With r2SCAN, we obtain for Va_Ge[0] in yttrium germanide (YGe₃) [#63] (4c position, (x, y, z) = (0, 0.81, 0.25), germanium-rich environment) a defect formation energy of 1.27 eV.
With r2SCAN, we obtain for Va_Zn[0] in zinc arsenide (ZnAs) [#61] (Zn-rich chemical potentials) a defect formation energy of 1.08 eV.
Calculations on Va_Al[0] in silver magnesium aluminum sulfide (AgMg₂AlS₄) [#121] (Al-rich chemical potentials) with r2SCAN yield a defect formation energy of 6.54 eV.
With r2SCAN, we obtain for a neutral Si vacancy in W3Si4 [I4/mmm] (site 4e at 0 0 0.43, Si-rich) a defect formation energy of 2.53 eV.
Calculations on Va_C[0] in holmium rhenium carbide (Ho₂ReC₂) [#62] (4c position, (x, y, z) = (0.32, 0.25, 0.05), carbon-rich environment) with r2SCAN yield a defect formation energy of 1.61 eV.
Calculations on Va_O[0] in In₂TeO₆ [#150] (Wyckoff position 6g (0.09, 0.21, 0.22), O-rich limit) with r2SCAN yield a defect formation energy of 3.19 eV.
With r2SCAN+rVV10, we obtain for Va_P[0] in Sr₂P₂Se₆ [#14] (P-rich chemical potentials) a defect formation energy of 2.80 eV.
With r2SCAN, we obtain for a neutral Sr vacancy in Sr2PdO3 [Immm] (Sr-rich) a defect formation energy of 6.87 eV.
With r2SCAN+rVV10, we obtain for Va_Ca[0] in calcium arsenide (CaAs) [#189] (3f site (0.32, 0, 0), under Ca-rich conditions) a defect formation energy of 4.18 eV.
With r2SCAN+U, we obtain for Va_O[0] in barium chromium oxide (Ba₂CrO₄) [#62] (Wyckoff 8d, x = 0.19, y = 0.0, z = 0.65, oxygen-rich growth) a defect formation energy of 5.19 eV.
Calculations on Va_O[0] in Te₄O₉ [#148] (18f site at (0.02, 0.17, 0.26), O-rich conditions) with r2SCAN+rVV10 yield a defect formation energy of 2.12 eV.
With r2SCAN, we obtain for Va_W[0] in tetragonal W₅Si₃ (4b site (0, 0.5, 0.25), under W-rich conditions) a defect formation energy of 0.39 eV.
Calculations on Va_Al[0] in tau7-Fe₂Al₃Si₃ (Wyckoff 4e, x = 0.49, y = 0.05, z = 0.17, aluminum-rich growth conditions) with r2SCAN (remark: ends as Si on Al's site beside a vacancy of Si) yield a defect formation energy of 1.04 eV.
With r2SCAN, we obtain for Va_Nb[0] in GeNb₃S₆ [#193] (2a site (0, 0, 0.25), Nb-rich conditions) a defect formation energy of 4.86 eV.
Calculations on Va_W[0] in BaW₂TeO₉ [#4] (2a site (0.28, 0.52, 0.26), W-rich conditions) with r2SCAN yield a defect formation energy of 12.35 eV.
With r2SCAN, we obtain for Va_Ga[0] in intermetallic MnGa₄ [#229] (Ga-rich chemical potentials) a defect formation energy of 1.85 eV.
Calculations on Va_In[0] in zinc indium gallium oxide (ZnInGaO₄) [#160] (In-rich chemical potentials) with r2SCAN yield a defect formation energy of 9.35 eV.
With r2SCAN, we obtain for Va_Si[0] in nickel palladium silicide (NiPd₃Si₄) [#11] (Wyckoff 2e, x = 0.18, y = 0.25, z = 0.46, silicon-rich growth conditions) a defect formation energy of 0.51 eV.
With r2SCAN, we obtain for Va_Sc[0] in magnesium scandium sulfide (MgSc₂S₄) [#227] (Sc-rich chemical potentials) a defect formation energy of 9.43 eV.
Calculations on Va_O[0] in wolframite-type MnMoO₄ [#13] (Wyckoff position 4g (0.29, 0.4, 0.05), O-rich limit) with r2SCAN+U yield a defect formation energy of 4.09 eV.
With r2SCAN, we obtain for Va_B[0] in La₅B₂N₆ [#12] (B-rich chemical potentials) a defect formation energy of 3.26 eV.
With r2SCAN, we obtain for Va_Ge[0] in zirconium germanide (ZrGe₂) [#63] (4c position, (x, y, z) = (0, 0.75, 0.25), germanium-rich environment) a defect formation energy of 0.87 eV.
Calculations on a neutral P vacancy in Sr2P2S6 [P21/c] (P-rich) with r2SCAN yield a defect formation energy of 3.37 eV.
With r2SCAN, we obtain for Va_Ca[0] in calcium platinum arsenide (CaPtAs) [#109] (4a site (0, 0, 0.17), Ca-rich conditions) a defect formation energy of 4.17 eV.